Computed values

According to r2SCAN+D3(BJ), ZrTaSTe₃ in P3m1 (+3% biaxial strain in the (0001) plane, other dimensions held) has a density of states within about 0.2 eV of the Fermi level of 0.645 states/eV per atom, an energy relative to the unstrained cell of 16.93 meV/atom and a mean in-plane stress, positive in tension of 3.233 GPa.
At the MACE-MPA-0 (machine-learned potential) level, the Ti-Zn-Al compound Ti₂Zn₃Al₃ in Pmmm shows a shear modulus (Hill average) of 77.34 GPa, a Young's modulus (Hill average) of 190.6 GPa, a Poisson's ratio (Hill average) of 0.232, a longitudinal speed of sound in a polycrystal of 6.571 km/s, a transverse speed of sound in a polycrystal of 3.880 km/s and an elastic Debye temperature of 518.2 K.
At the optB86b-vdW level, the Nb-Ru-Zn compound Nb₃Ru₄Zn in R3̄m (remark: doubtful: it includes the strain energy of another functional's geometry) shows a formation energy of -0.26 eV/atom.
At the MACE-MPA-0 (machine-learned potential) level, the Ru-Ni-Al compound Ru₃NiAl₄ in Cmmm (+1.6% uniaxial strain along [001]) shows an energy relative to the unstrained cell of 2.953 meV/atom and a uniaxial stress, positive in tension of 4.335 GPa.
At the vdW-DF3-opt1 level, Pb₃SnSeSTe₂ in Pm (Pm order with 40% unlike pairs) (remark: doubtful: it includes the strain energy of another functional's geometry) shows a formation energy of -0.45 eV/atom.
According to HSE06 hybrid DFT, the Y-Ru-Al-Sn compound YRu₃AlSn in P6/mmm (remark: doubtful: it includes the strain energy of another functional's geometry) has an energy relative to the P-6m2 order of -8.938 meV/atom.
According to PET-OMat-S (machine-learned potential), Sc₄Rh₈Zn₂CdGa in I4/mmm has a formation energy of -0.76 eV/atom.
At the DFT (PBEsol) level, UBi₂O₆ (uranium bismuth oxide) in P3̄m1 shows a hole mass (harmonic mean over directions) of 1.357 m_e.
At the MS1 level, BaRuO₄ (barium ruthenium oxide) in I4₁/a (remark: not the ground state; doubtful: it includes the strain energy of another functional's geometry) shows a formation energy of -1.74 eV/atom.
At the HSE06@PBE level, ZnAl₂SnN₄ (zinc aluminum tin nitride) in Pm shows a calculated band gap of 2.21 eV.
At the DFT (PBEsol) level, Cs₂LiCrH₆ (cesium lithium chromium hydride) in P3̄m1 shows an electron effective mass of 1.43 m_e.
According to r2SCAN meta-GGA, Ca₄Cu₈PbGeAs₆ in I4̄2m has a formation energy of -0.53 eV/atom.
According to HSE06 hybrid DFT, NaYbO₂ (sodium ytterbium oxide) in R3̄m has an electron effective mass of 0.39 m_e.
At the DFT (PBEsol) level, CsPtF₆ (cesium platinum fluoride) in R3̄m (-1% uniaxial strain along [1-100]) shows a volume of 18.0 Å³/atom.
According to PET-MAD-S 1.6 (machine-learned potential), SrCuZnAs₂ (strontium copper zinc arsenide) in I4̄m2 has a bulk modulus of 60 GPa.
According to r2SCAN meta-GGA, YPt2Ge2 in P4/nmm has a lattice constant a of 4.279 Å, a lattice constant c of 10.06 Å, a density of 11.25 g/cm³ and a mean distance to the nearest neighbour of 2.621 Å.
According to HSE06 hybrid DFT, Mg2SrUO6 in R-3 has a calculated smallest direct gap of 4.165 eV.
At the MS-B86bl level, the Nb-W-Mo compound Nb₂W₄Mo₃ in P3̄m1 (remark: doubtful: it includes the strain energy of another functional's geometry) shows a formation energy of -0.05 eV/atom.
At the OFR2 level, Ba₃SnO₅ (barium tin oxide) in P4̄3m shows a formation energy of -2.38 eV/atom.
At the HSE06 hybrid DFT level, K2In2IBr5 in P1 shows a formation energy of -1.29 eV/atom.
According to DFT (PBEsol), the Fe-Co-Ni compound Fe₂CoNi in P4/mmm (-1.5% biaxial strain in the (110) plane) has a strain normal to the (110) plane of 1.098 %.
According to HISS, Pb2CdSeTe2 in I4/mmm has a calculated band gap of 0.44 eV.
At the r2SCAN meta-GGA level, SnWO₅ (tin tungsten oxide) in C2 (+1% uniaxial strain along [010]) shows a lattice constant a of 12.71 Å, a lattice constant b of 4.893 Å, a lattice constant c of 5.539 Å, a density of 7.576 g/cm³, a mean distance to the nearest neighbour of 1.902 Å and a shortest distance from W to its first shell of neighbours of 1.777 Å.
According to DFT (PBEsol), ordered PbS₀.₅Se₀.₅ in I4₁/amd has a volume of 27.1 Å³/atom.